crystal, space group, case, theory, lattice thermal conductivity [W m-1 K-1], κ_L (isotopically pure) [W m-1 K-1], κ_ph with boundary scattering for 100 nm grains [W m-1 K-1], lattice heat diffusivity [mm²/s], volumetric specific heat at constant volume [MJ/(m³ K)], heat-capacity-weighted anharmonic linewidth-to-frequency ratio in percent
HgCdTe₂, Cm, evaluated at temperature T = 300 K, r²SCAN+rVV10, 0.61, 0.61, 0.50, 0.52, 1.17, 6.0